Relaxed structures from a DFT study of Al on Hf's site next to Ta on Hf's site in HfZrO4 (Pc)

They can include metastable forms and reference structures, such as a clean host or a free molecule. Learned potentials proposed many of the starting structures, and made any amorphous part.

A periodic cell (AlHf22O96TaZr24, charge +1, net moment 1 μB), relaxed in HSE06:
144
Lattice="-5.2703 -10.0914 5.0721 -5.2277 5.0457 -10.1443 5.2845 -5.0457 -10.1443" pbc="T T T"
Zr -0.104 -1.187 -17.742
O -1.369 -4.856 -16.463
O -1.373 0.196 -16.468
O -0.682 -2.184 -15.926
Hf -2.412 -6.215 -15.199
Hf 0.209 -3.874 -15.199
Hf -2.411 -1.178 -15.201
O -3.789 -5.224 -13.904
O -1.16 -4.868 -13.932
O -3.788 -0.165 -13.94
O -1.166 0.19 -13.937
O -4.503 -2.841 -13.46
O -4.531 -7.907 -13.416
O -1.89 -7.231 -13.412
O 0.736 -2.861 -13.407
O -1.918 -2.179 -13.385
Zr -2.769 -8.904 -12.691
Zr -0.137 -6.233 -12.668
Zr 2.501 -3.856 -12.655
Zr -0.141 -1.195 -12.666
Zr -2.74 1.21 -12.674
Zr -5.376 -6.204 -12.628
Zr -2.818 -3.853 -12.611
O -4.011 -10.267 -11.409
O -1.394 -9.907 -11.418
O 1.222 -5.231 -11.389
O -1.436 -4.869 -11.382
O 3.862 -4.885 -11.397
O -4.028 -0.191 -11.404
O -1.402 0.182 -11.401
O -4.146 -5.129 -11.318
O -3.359 -7.863 -10.904
O -0.706 -7.236 -10.865
O 1.914 -2.849 -10.873
O -0.74 -2.215 -10.87
O -3.332 2.197 -10.887
O -5.992 -7.238 -10.813
O -3.439 -2.827 -10.785
O -5.825 -2.52 -10.828
Hf -2.428 -11.265 -10.146
Hf -5.053 -8.925 -10.135
Hf 0.182 -8.907 -10.14
Hf -2.447 -6.222 -10.122
Hf 2.818 -6.23 -10.135
Hf 0.189 -3.873 -10.124
Hf -2.44 -1.165 -10.127
Hf -5.054 1.162 -10.128
Al -4.815 -3.909 -9.908
O -6.313 -4.861 -9.07
O -3.803 -10.264 -8.882
O -1.176 -9.922 -8.878
O -3.764 -5.172 -8.864
O 1.465 -5.226 -8.867
O -1.155 -4.872 -8.853
O 4.082 -4.881 -8.877
O -3.806 -0.175 -8.867
O -6.426 0.165 -8.875
O -1.182 0.187 -8.878
O -1.893 -12.291 -8.362
O -4.523 -7.891 -8.354
O -7.173 -7.166 -8.416
O 0.721 -7.912 -8.342
O -1.905 -7.226 -8.335
O 3.358 -7.232 -8.34
O -4.543 -2.89 -8.319
O 0.731 -2.868 -8.325
O -7.162 -2.154 -8.313
O -1.904 -2.17 -8.337
O -4.535 2.181 -8.349
Zr -5.368 -6.183 -7.667
Zr -0.145 -11.287 -7.598
Zr -2.769 -8.911 -7.596
Zr 2.497 -8.9 -7.587
Zr -0.127 -6.23 -7.586
Zr 2.516 -3.865 -7.628
Zr -7.988 -3.842 -7.621
Zr -2.739 -3.843 -7.571
Zr -5.373 -1.205 -7.585
Zr -0.143 -1.177 -7.607
Zr -2.764 1.194 -7.597
O -9.279 -5.224 -6.359
O -6.635 -4.861 -6.401
O -4.046 -10.27 -6.335
O 1.231 -10.279 -6.316
O -1.4 -9.92 -6.337
O -4.018 -5.239 -6.325
O 1.237 -5.167 -6.319
O -1.394 -4.87 -6.308
O -4.024 -0.182 -6.318
O -1.409 0.188 -6.326
O -5.983 -7.247 -5.862
O -0.721 -12.304 -5.832
O -3.331 -7.912 -5.78
O 1.911 -7.877 -5.822
O -0.708 -7.239 -5.793
O -8.586 -2.857 -5.808
O -3.333 -2.846 -5.785
O 1.95 -2.738 -5.765
O -5.963 -2.189 -5.779
O -0.716 -2.203 -5.81
O -3.34 2.203 -5.807
Hf 0.191 -13.958 -5.07
Hf -2.44 -11.273 -5.062
Hf -5.09 -8.905 -5.084
Hf 0.186 -8.922 -5.074
Hf -7.686 -6.215 -5.098
Hf -2.446 -6.231 -5.062
Hf -5.055 -3.865 -5.069
Hf 0.171 -3.855 -5.06
Hf -2.437 -1.167 -5.057
O -3.831 -10.284 -3.808
O -1.182 -9.904 -3.812
O -9.075 -5.227 -3.822
O -3.807 -5.223 -3.791
O -6.447 -4.868 -3.842
O -1.174 -4.861 -3.797
O -3.799 -0.168 -3.79
O -1.137 0.153 -3.802
O -1.901 -12.301 -3.308
O -4.553 -7.907 -3.274
O -7.173 -7.223 -3.295
O -4.54 -2.873 -3.253
O 0.717 -2.865 -3.267
O -1.918 -2.197 -3.266
O -1.893 -7.223 -3.244
Zr -2.796 -8.915 -2.566
Zr -0.116 -6.225 -2.582
Zr -5.414 -6.217 -2.543
Zr -2.777 -3.875 -2.506
Zr -0.155 -1.209 -2.508
O -1.638 -10.143 -1.381
O -4.09 -10.275 -1.23
O -4.054 -5.235 -1.242
O -1.405 -5.006 -1.245
O -3.249 -7.909 -0.727
O -5.957 -7.24 -0.742
O -3.345 -2.877 -0.715
O -0.747 -2.239 -0.75
Ta -2.441 -11.248 -0.024
Hf -5.086 -8.911 0.003
Hf -2.501 -6.207 0.067
O -3.719 -10.285 1.215
O -3.836 -5.225 1.279
O -4.538 -7.918 1.781

A periodic cell (AlHf22O96TaZr24), relaxed in HSE06:
144
Lattice="-5.2703 -10.0914 5.0721 -5.2277 5.0457 -10.1443 5.2845 -5.0457 -10.1443" pbc="T T T"
Zr -0.108 -1.189 -17.735
O -1.37 -4.852 -16.459
O -1.379 0.196 -16.46
O -0.678 -2.178 -15.919
Hf -2.407 -6.216 -15.198
Hf 0.207 -3.874 -15.196
Hf -2.422 -1.179 -15.19
O -3.783 -5.231 -13.908
O -1.152 -4.874 -13.928
O -3.767 -0.155 -13.931
O -1.155 0.196 -13.932
O -4.504 -2.844 -13.458
O -4.533 -7.905 -13.412
O -1.887 -7.234 -13.413
O 0.742 -2.858 -13.404
O -1.905 -2.177 -13.385
Zr -2.771 -8.901 -12.691
Zr -0.134 -6.243 -12.658
Zr 2.505 -3.857 -12.656
Zr -0.132 -1.188 -12.664
Zr -2.742 1.204 -12.672
Zr -5.377 -6.194 -12.624
Zr -2.81 -3.848 -12.604
O -4.014 -10.256 -11.404
O -1.396 -9.904 -11.419
O 1.224 -5.226 -11.387
O -1.434 -4.882 -11.382
O 3.863 -4.879 -11.39
O -4.009 -0.174 -11.393
O -1.393 0.183 -11.399
O -4.191 -5.071 -11.335
O -3.37 -7.838 -10.915
O -0.706 -7.246 -10.859
O 1.929 -2.85 -10.866
O -0.699 -2.199 -10.863
O -3.332 2.206 -10.883
O -5.996 -7.231 -10.807
O -3.349 -2.836 -10.812
O -5.925 -2.365 -10.834
Hf -2.433 -11.26 -10.146
Hf -5.057 -8.914 -10.13
Hf 0.203 -8.925 -10.145
Hf -2.456 -6.209 -10.113
Hf 2.822 -6.232 -10.13
Hf 0.195 -3.867 -10.123
Hf -2.433 -1.171 -10.128
Hf -5.053 1.165 -10.126
Al -4.877 -3.736 -10
O -6.348 -4.823 -9.077
O -3.8 -10.254 -8.877
O -1.173 -9.919 -8.883
O -3.778 -5.167 -8.878
O 1.466 -5.227 -8.862
O -1.155 -4.869 -8.854
O 4.083 -4.88 -8.868
O -3.793 -0.166 -8.864
O -6.413 0.162 -8.863
O -1.172 0.188 -8.869
O -1.893 -12.288 -8.364
O -4.52 -7.878 -8.358
O -7.174 -7.156 -8.417
O -4.535 -2.862 -8.358
O 0.726 -7.918 -8.346
O -1.905 -7.219 -8.336
O 3.358 -7.238 -8.34
O 0.733 -2.87 -8.323
O -7.166 -2.159 -8.298
O -1.899 -2.172 -8.332
O -4.535 2.184 -8.339
Zr -5.371 -6.152 -7.702
Zr -0.131 -11.282 -7.611
Zr -2.765 -8.903 -7.59
Zr 2.497 -8.927 -7.609
Zr -0.124 -6.234 -7.586
Zr -7.996 -3.852 -7.63
Zr -2.753 -3.855 -7.594
Zr 2.514 -3.863 -7.619
Zr -5.369 -1.196 -7.588
Zr -0.146 -1.186 -7.6
Zr -2.762 1.198 -7.595
O -9.277 -5.221 -6.356
O -6.633 -4.855 -6.406
O -4.035 -10.266 -6.332
O 1.237 -10.281 -6.322
O -1.392 -9.918 -6.341
O -4.024 -5.233 -6.342
O 1.228 -5.173 -6.313
O -1.399 -4.87 -6.307
O -4.028 -0.178 -6.315
O -1.42 0.18 -6.318
O -5.98 -7.24 -5.868
O -0.712 -12.296 -5.828
O -3.33 -7.909 -5.783
O 1.915 -7.88 -5.824
O -0.709 -7.249 -5.806
O -8.581 -2.86 -5.799
O -3.342 -2.845 -5.804
O 1.948 -2.747 -5.759
O -5.959 -2.187 -5.782
O -0.715 -2.214 -5.794
O -3.349 2.207 -5.805
Hf 0.191 -13.952 -5.067
Hf -2.433 -11.266 -5.058
Hf -5.09 -8.897 -5.085
Hf 0.194 -8.923 -5.074
Hf -7.681 -6.214 -5.103
Hf -2.436 -6.231 -5.059
Hf -5.056 -3.866 -5.076
Hf -2.44 -1.18 -5.054
Hf 0.161 -3.883 -5.028
O -3.824 -10.278 -3.798
O -1.175 -9.905 -3.811
O -9.074 -5.225 -3.819
O -3.812 -5.222 -3.81
O -6.447 -4.867 -3.843
O -1.171 -4.893 -3.772
O -3.8 -0.171 -3.788
O -1.158 0.15 -3.789
O -1.903 -12.304 -3.305
O -4.567 -7.903 -3.282
O -7.178 -7.221 -3.302
O -1.923 -7.233 -3.255
O -4.54 -2.872 -3.265
O 0.715 -2.863 -3.255
O -1.916 -2.206 -3.264
Zr -2.811 -8.906 -2.541
Zr -0.147 -6.303 -2.453
Zr -5.415 -6.216 -2.543
Zr -2.774 -3.889 -2.512
Zr -0.156 -1.205 -2.505
O -1.663 -10.155 -1.385
O -4.047 -5.239 -1.266
O -4.109 -10.294 -1.217
O -1.41 -4.933 -1.229
O -5.995 -7.242 -0.752
O -3.372 -7.92 -0.732
O -3.349 -2.864 -0.726
O -0.736 -2.217 -0.732
Ta -2.459 -11.248 -0.021
Hf -5.112 -8.908 0.002
Hf -2.416 -6.296 0.021
O -3.745 -10.297 1.221
O -3.822 -5.247 1.262
O -4.556 -7.937 1.799

A periodic cell (AlHf22O96TaZr24, charge -1, net moment 1 μB), relaxed in HSE06:
144
Lattice="-5.2703 -10.0914 5.0721 -5.2277 5.0457 -10.1443 5.2845 -5.0457 -10.1443" pbc="T T T"
Zr -0.111 -1.253 -17.678
O -1.59 -5.114 -16.62
O -1.367 0.114 -16.446
O -0.653 -2.359 -15.898
Ta -2.403 -6.216 -15.205
Hf -2.373 -1.251 -15.191
Al 0.383 -3.731 -15.057
O -1.097 -4.751 -14.082
O -3.781 -0.192 -13.961
O -3.788 -5.257 -13.941
O -1.142 0.17 -13.936
O -1.897 -7.15 -13.453
O -4.51 -7.913 -13.399
O -4.511 -2.873 -13.424
O 0.743 -2.848 -13.424
O -1.906 -2.143 -13.359
Zr -0.111 -6.141 -12.771
Zr -2.748 -8.893 -12.672
Zr -5.378 -6.231 -12.669
Zr -2.728 -3.875 -12.725
Zr 2.517 -3.852 -12.666
Zr -0.108 -1.194 -12.661
Zr -2.747 1.164 -12.683
O -1.364 -4.851 -11.458
O -4.011 -10.267 -11.394
O -1.394 -9.909 -11.399
O -4.003 -5.226 -11.408
O 1.249 -5.231 -11.415
O 3.875 -4.867 -11.385
O -4.01 -0.194 -11.399
O -1.39 0.188 -11.388
O -3.324 -7.893 -10.876
O -5.957 -7.259 -10.875
O -0.701 -7.234 -10.925
O -3.307 -2.862 -10.871
O 1.927 -2.848 -10.873
O -5.951 -2.204 -10.91
O -3.322 2.193 -10.889
O -0.683 -2.183 -10.846
Hf 0.185 -8.893 -10.152
Hf -2.411 -6.213 -10.171
Hf -2.434 -11.266 -10.127
Hf -5.054 -8.92 -10.129
Hf 2.841 -6.23 -10.128
Hf -5.046 -3.858 -10.137
Hf 0.212 -3.87 -10.146
Hf -2.428 -1.179 -10.13
Hf -5.052 1.165 -10.15
O -3.792 -10.257 -8.866
O -1.168 -9.904 -8.869
O -3.796 -5.232 -8.882
O 1.462 -5.219 -8.883
O -6.417 -4.892 -8.877
O -1.172 -4.87 -8.906
O -6.419 0.182 -8.902
O -1.172 0.173 -8.857
O 4.099 -4.892 -8.845
O -3.798 -0.185 -8.841
O 0.707 -7.899 -8.359
O -1.909 -7.223 -8.365
O -7.145 -2.222 -8.411
O -4.524 2.197 -8.384
O -1.904 -12.261 -8.329
O -4.537 -7.912 -8.337
O -7.158 -7.242 -8.341
O 3.348 -7.237 -8.324
O -4.536 -2.867 -8.347
O 0.73 -2.873 -8.332
O -1.899 -2.189 -8.339
Zr -0.136 -11.274 -7.594
Zr -2.763 -8.896 -7.596
Zr 2.472 -8.93 -7.594
Zr -5.396 -6.234 -7.594
Zr -0.138 -6.224 -7.611
Zr -2.783 -3.858 -7.618
Zr 2.503 -3.885 -7.586
Zr -8.01 -3.839 -7.587
Zr -5.403 -1.153 -7.552
Zr -0.149 -1.195 -7.589
Zr -2.829 1.193 -7.534
O -4.033 -10.27 -6.318
O 1.147 -10.257 -6.314
O -1.43 -9.912 -6.32
O -9.29 -5.224 -6.311
O -4.028 -5.217 -6.332
O 1.225 -5.233 -6.341
O -6.665 -4.89 -6.327
O -1.407 -4.858 -6.346
O -4.186 -0.045 -6.26
O -1.445 0.164 -6.316
O -0.727 -12.297 -5.791
O -3.349 -7.888 -5.801
O 1.899 -7.909 -5.8
O -5.965 -7.238 -5.776
O -0.725 -7.242 -5.821
O 1.926 -2.86 -5.795
O -8.612 -2.815 -5.831
O -3.366 -2.806 -5.837
O -6.007 -2.248 -5.807
O -0.718 -2.193 -5.784
O -3.367 2.204 -5.735
Hf -2.446 -11.271 -5.058
Hf -5.083 -8.924 -5.054
Hf 0.165 -8.919 -5.068
Hf -7.712 -6.234 -5.053
Hf -2.446 -6.215 -5.076
Hf -5.078 -3.871 -5.07
Hf 0.19 -3.874 -5.078
Hf 0.187 -13.963 -5.048
Hf -2.481 -1.157 -5.049
O -3.814 -10.269 -3.789
O -1.19 -9.922 -3.794
O -9.054 -5.208 -3.787
O -3.815 -5.215 -3.803
O -1.189 -4.868 -3.817
O -6.445 -4.849 -3.792
O -3.805 -0.112 -3.809
O -1.179 0.181 -3.79
O -1.915 -12.29 -3.265
O -4.548 -7.907 -3.264
O -1.914 -7.234 -3.29
O 0.706 -2.874 -3.271
O -4.541 -2.825 -3.3
O -1.929 -2.167 -3.267
O -7.193 -7.224 -3.238
Zr -2.783 -8.904 -2.522
Zr -5.419 -6.233 -2.522
Zr -0.147 -6.234 -2.546
Zr -2.788 -3.852 -2.527
Zr -0.143 -1.186 -2.524
O -1.418 -9.919 -1.254
O -4.055 -5.215 -1.264
O -1.411 -4.869 -1.28
O -4.055 -10.273 -1.246
O -3.361 -7.891 -0.741
O -5.989 -7.247 -0.725
O -3.344 -2.859 -0.719
O -0.726 -2.207 -0.737
Hf -2.455 -11.268 0.015
Hf -5.086 -8.913 0.016
Hf -2.447 -6.22 0.002
O -3.822 -10.269 1.283
O -3.831 -5.232 1.266
O -4.564 -7.907 1.791

A periodic cell (AlHf22O96TaZr24, charge +1, net moment 1 μB), relaxed in DD-r2SCAN (20.5% exact exchange):
144
Lattice="-5.2573 -10.0683 5.0593 -5.2122 5.0342 -10.1186 5.2723 -5.0342 -10.1186" pbc="T T T"
Zr -0.096 -1.181 -17.697
O -1.352 -4.839 -16.419
O -1.355 0.201 -16.426
O -0.671 -2.172 -15.871
Hf -2.402 -6.195 -15.157
Hf 0.213 -3.865 -15.159
Hf -2.4 -1.17 -15.163
O -3.781 -5.215 -13.867
O -1.161 -4.846 -13.897
O -3.781 -0.167 -13.908
O -1.165 0.2 -13.904
O -4.522 -7.897 -13.371
O -1.888 -7.201 -13.366
O 0.733 -2.864 -13.361
O -4.497 -2.841 -13.41
O -1.916 -2.159 -13.339
Zr -2.755 -8.884 -12.658
Zr -5.356 -6.186 -12.596
Zr -0.131 -6.213 -12.636
Zr -2.804 -3.839 -12.571
Zr 2.502 -3.848 -12.624
Zr -0.133 -1.188 -12.633
Zr -2.725 1.208 -12.64
O -3.988 -10.244 -11.378
O -1.378 -9.878 -11.386
O 1.234 -5.222 -11.359
O -1.416 -4.856 -11.351
O 3.867 -4.868 -11.367
O -4.009 -0.2 -11.373
O -1.387 0.183 -11.371
O -4.125 -5.12 -11.283
O -3.344 -7.845 -10.864
O -5.973 -7.214 -10.772
O -0.697 -7.214 -10.822
O 1.92 -2.846 -10.83
O -5.834 -2.506 -10.776
O -0.723 -2.204 -10.828
O -3.316 2.187 -10.845
O -3.409 -2.836 -10.736
Hf -2.419 -11.235 -10.119
Hf -5.036 -8.903 -10.109
Hf 0.184 -8.887 -10.112
Hf -2.436 -6.202 -10.095
Hf 2.817 -6.212 -10.109
Hf 0.194 -3.866 -10.098
Hf -2.431 -1.169 -10.102
Hf -5.038 1.157 -10.103
Al -4.79 -3.901 -9.877
O -6.301 -4.839 -9.044
O -3.798 -10.246 -8.861
O -1.178 -9.889 -8.856
O 4.069 -4.861 -8.857
O -6.414 0.173 -8.854
O -1.183 0.194 -8.857
O -3.757 -5.165 -8.84
O 1.458 -5.22 -8.847
O -1.156 -4.851 -8.833
O -3.8 -0.183 -8.848
O -7.158 -7.138 -8.383
O -1.892 -12.249 -8.329
O -4.515 -7.882 -8.322
O 0.715 -7.903 -8.307
O -1.904 -7.195 -8.302
O 3.345 -7.202 -8.308
O -4.535 -2.889 -8.292
O 0.725 -2.871 -8.292
O -1.902 -2.151 -8.301
O -7.15 -2.135 -8.278
O -4.527 2.166 -8.318
Zr -0.139 -11.257 -7.578
Zr -2.756 -8.89 -7.575
Zr 2.495 -8.879 -7.567
Zr -5.35 -6.167 -7.645
Zr -0.121 -6.211 -7.566
Zr 2.514 -3.854 -7.608
Zr -7.96 -3.834 -7.602
Zr -2.726 -3.833 -7.551
Zr -5.356 -1.197 -7.563
Zr -0.138 -1.171 -7.588
Zr -2.753 1.19 -7.579
O -6.606 -4.844 -6.38
O 1.239 -10.256 -6.296
O -4.022 -10.249 -6.317
O -1.383 -9.89 -6.319
O -9.241 -5.215 -6.341
O -3.997 -5.228 -6.307
O 1.246 -5.156 -6.301
O -1.379 -4.852 -6.292
O -4.002 -0.182 -6.301
O -1.393 0.195 -6.308
O -0.711 -12.268 -5.804
O -3.317 -7.896 -5.75
O 1.912 -7.859 -5.793
O -5.962 -7.226 -5.834
O -0.699 -7.214 -5.761
O -8.556 -2.853 -5.779
O -3.319 -2.841 -5.758
O -0.708 -2.19 -5.781
O -3.325 2.196 -5.779
O 1.95 -2.733 -5.739
O -5.941 -2.178 -5.749
Hf 0.194 -13.926 -5.057
Hf -5.075 -8.887 -5.07
Hf 0.189 -8.901 -5.058
Hf -7.665 -6.197 -5.083
Hf -2.438 -6.211 -5.05
Hf -5.04 -3.856 -5.055
Hf -2.43 -11.243 -5.05
Hf 0.175 -3.843 -5.049
Hf -2.429 -1.16 -5.044
O -3.825 -10.265 -3.8
O -1.184 -9.872 -3.803
O -9.056 -5.221 -3.813
O -3.802 -5.216 -3.783
O -6.436 -4.848 -3.832
O -1.177 -4.837 -3.791
O -3.795 -0.174 -3.783
O -1.141 0.165 -3.794
O -1.9 -12.258 -3.288
O -4.548 -7.898 -3.254
O -7.159 -7.194 -3.275
O -1.895 -7.192 -3.224
O -4.533 -2.876 -3.233
O 0.711 -2.867 -3.249
O -1.918 -2.177 -3.246
Zr -2.787 -8.894 -2.561
Zr -0.116 -6.201 -2.584
Zr -5.396 -6.2 -2.535
Zr -2.767 -3.863 -2.498
Zr -0.149 -1.2 -2.504
O -1.621 -10.105 -1.37
O -4.066 -10.255 -1.225
O -4.033 -5.225 -1.237
O -1.391 -4.989 -1.24
O -3.239 -7.894 -0.712
O -5.936 -7.216 -0.725
O -3.33 -2.873 -0.697
O -0.739 -2.229 -0.737
Ta -2.433 -11.214 -0.024
Hf -5.07 -8.889 0.003
Hf -2.497 -6.189 0.065
O -3.718 -10.267 1.213
O -3.833 -5.218 1.275
O -4.532 -7.91 1.788

A periodic cell (AlHf22O96TaZr24), relaxed in DD-r2SCAN (20.5% exact exchange):
144
Lattice="-5.2573 -10.0683 5.0593 -5.2122 5.0342 -10.1186 5.2723 -5.0342 -10.1186" pbc="T T T"
Zr -0.104 -1.182 -17.69
O -1.355 -4.835 -16.416
O -1.364 0.201 -16.417
O -0.67 -2.166 -15.864
Hf -2.399 -6.198 -15.159
Hf 0.208 -3.864 -15.156
Hf -2.414 -1.172 -15.152
O -3.778 -5.224 -13.875
O -1.157 -4.851 -13.892
O -3.764 -0.162 -13.895
O -1.158 0.205 -13.899
O -4.525 -7.896 -13.368
O -1.887 -7.204 -13.368
O 0.736 -2.861 -13.358
O -4.496 -2.846 -13.416
O -1.905 -2.159 -13.339
Zr -2.759 -8.88 -12.659
Zr -5.358 -6.178 -12.591
Zr -0.13 -6.224 -12.626
Zr -2.798 -3.839 -12.573
Zr 2.502 -3.848 -12.624
Zr -0.127 -1.181 -12.631
Zr -2.731 1.202 -12.638
O -3.993 -10.234 -11.373
O -1.381 -9.875 -11.388
O 1.233 -5.215 -11.357
O -1.417 -4.864 -11.351
O 3.865 -4.861 -11.36
O -3.987 -0.174 -11.361
O -1.378 0.188 -11.368
O -4.165 -5.065 -11.303
O -3.357 -7.821 -10.875
O -5.978 -7.21 -10.765
O -0.7 -7.222 -10.817
O -3.336 -2.833 -10.768
O 1.929 -2.845 -10.825
O -5.904 -2.358 -10.796
O -0.693 -2.188 -10.822
O -3.317 2.199 -10.842
Hf -2.425 -11.23 -10.119
Hf -5.042 -8.894 -10.103
Hf 0.204 -8.903 -10.119
Hf -2.451 -6.187 -10.089
Hf 2.817 -6.212 -10.105
Hf 0.197 -3.859 -10.098
Hf -2.425 -1.166 -10.102
Hf -5.038 1.163 -10.1
Al -4.864 -3.725 -9.967
O -6.339 -4.8 -9.051
O -3.797 -10.236 -8.855
O -1.176 -9.886 -8.861
O -3.775 -5.155 -8.858
O 1.456 -5.221 -8.842
O 4.067 -4.86 -8.849
O -1.159 -4.847 -8.834
O -3.788 -0.17 -8.842
O -6.402 0.172 -8.843
O -1.174 0.197 -8.848
O -7.161 -7.127 -8.383
O -1.894 -12.246 -8.331
O -4.514 -7.869 -8.325
O 0.717 -7.909 -8.314
O -1.908 -7.187 -8.305
O 3.343 -7.208 -8.308
O -4.529 -2.863 -8.324
O 0.725 -2.871 -8.292
O -1.901 -2.153 -8.298
O -7.153 -2.14 -8.267
O -4.529 2.171 -8.307
Zr -5.355 -6.136 -7.679
Zr -0.128 -11.253 -7.591
Zr -2.754 -8.881 -7.57
Zr 2.493 -8.905 -7.59
Zr -0.122 -6.216 -7.568
Zr 2.509 -3.853 -7.599
Zr -7.97 -3.843 -7.612
Zr -2.743 -3.845 -7.574
Zr -5.353 -1.188 -7.567
Zr -0.142 -1.179 -7.58
Zr -2.752 1.196 -7.575
O -6.605 -4.837 -6.386
O 1.243 -10.259 -6.305
O -4.014 -10.244 -6.313
O -1.379 -9.889 -6.322
O -9.241 -5.211 -6.338
O -4.003 -5.224 -6.324
O 1.235 -5.164 -6.295
O -1.385 -4.853 -6.291
O -4.008 -0.178 -6.297
O -1.406 0.186 -6.301
O -0.705 -12.261 -5.8
O -3.316 -7.893 -5.754
O 1.914 -7.863 -5.797
O -5.959 -7.218 -5.839
O -0.704 -7.227 -5.78
O -8.553 -2.855 -5.772
O -3.328 -2.841 -5.775
O -5.938 -2.175 -5.753
O -0.709 -2.201 -5.765
O -3.335 2.201 -5.776
O 1.945 -2.743 -5.733
Hf 0.192 -13.92 -5.054
Hf -5.075 -8.877 -5.069
Hf 0.195 -8.902 -5.06
Hf -7.661 -6.195 -5.088
Hf -5.042 -3.858 -5.062
Hf -2.425 -11.236 -5.044
Hf -2.429 -6.211 -5.046
Hf 0.163 -3.872 -5.017
Hf -2.434 -1.173 -5.04
O -3.818 -10.258 -3.788
O -1.177 -9.872 -3.801
O -9.056 -5.22 -3.81
O -3.809 -5.215 -3.801
O -1.175 -4.87 -3.765
O -6.437 -4.845 -3.833
O -3.799 -0.176 -3.78
O -1.163 0.16 -3.781
O -1.903 -12.264 -3.287
O -4.561 -7.894 -3.261
O -7.165 -7.191 -3.281
O -1.923 -7.201 -3.237
O -4.535 -2.874 -3.244
O 0.707 -2.864 -3.237
O -1.918 -2.186 -3.244
Zr -2.798 -8.883 -2.532
Zr -5.398 -6.199 -2.535
Zr -2.764 -3.878 -2.505
Zr -0.153 -1.196 -2.5
Zr -0.142 -6.282 -2.45
O -1.649 -10.125 -1.375
O -4.025 -5.23 -1.26
O -4.088 -10.272 -1.211
O -1.396 -4.915 -1.225
O -3.359 -7.904 -0.715
O -5.975 -7.219 -0.735
O -3.336 -2.859 -0.71
O -0.729 -2.205 -0.718
Ta -2.454 -11.218 -0.02
Hf -5.098 -8.888 0.003
Hf -2.409 -6.276 0.02
O -3.746 -10.279 1.219
O -3.82 -5.24 1.256
O -4.552 -7.928 1.806
